We ran PBE on lonsdaleite Ge and found that its stiffness matrix element C44 is 36.30 GPa, its Poisson's ratio (Hill) is 0.204, its calculated Vickers hardness (empirical relation) is 6.602 GPa, its longitudinal sound speed in the polycrystalline material is 4.823 km/s, its transverse sound velocity vt of the polycrystalline aggregate is 2.941 km/s and its θD^el is 335.9 K. As measured, Ge (Fd-3m) has a Poisson's ratio of 0.273 (300 K), a Vickers hardness of 8 GPa, a longitudinal speed of sound of 5.18 km/s (293 K) and a transverse speed of sound of 3.26 km/s. As measured, Ge (phase not stated) has a Debye temperature of 374 K (low temperature limit). We ran PET-OMat-S (machine-learned potential) on AgAs2AuSr2 (space group P-6m2, hexagonal) and found that its stiffness matrix element C44 is 23.96 GPa. When LiPZn (space group F-43m, cubic) is calculated with r²SCAN+D3(BJ), the stiffness matrix element C44 is 65.22 GPa, the Poisson's ratio (Hill) is 0.177, the longitudinal sound speed in the polycrystalline material is 6.362 km/s, the transverse sound velocity vt of the polycrystalline aggregate is 3.986 km/s and the θD^el is 528.6 K. We ran CHGNet 0.3.0 (machine-learned potential) on Pb3SeTe2 (space group P-3m1) and found that its stiffness matrix element C44 is 3.02 GPa, its Poisson's ratio (Hill) is 0.452, its longitudinal sound speed in the polycrystalline material is 2.113 km/s, its transverse sound velocity vt of the polycrystalline aggregate is 0.624 km/s and its θD^el is 65.55 K. When Ba2Cu2LaO8V (space group P4/mmm, tetragonal) is calculated with MACE-MPA-0 (machine-learned potential), the stiffness matrix element C44 is 42.99 GPa, the Poisson's ratio (Hill) is 0.273, the longitudinal sound speed in the polycrystalline material is 5.284 km/s, the transverse sound velocity vt of the polycrystalline aggregate is 2.951 km/s and the θD^el is 411.3 K. We ran rVV10 on Ge2O5SnZn (space group P3m1, trigonal) and found that its stiffness matrix element C44 is 4.09 GPa and its Poisson's ratio (Hill) is 0.377. We ran SevenNet-l3i5+D3(BJ) (machine-learned potential) on In4SSe3 (space group P3m1, trigonal) and found that its stiffness matrix element C44 is 7.38 GPa. We ran PET-MAD-S 1.6 (machine-learned potential) on AlAsGaSb (space group P3m1, trigonal) and found that its stiffness matrix element C44 is 27.54 GPa, its Poisson's ratio (Hill) is 0.258, its calculated Vickers hardness (empirical relation) is 4.902 GPa, its longitudinal sound speed in the polycrystalline material is 4.624 km/s, its transverse sound velocity vt of the polycrystalline aggregate is 2.640 km/s and its θD^el is 294.3 K.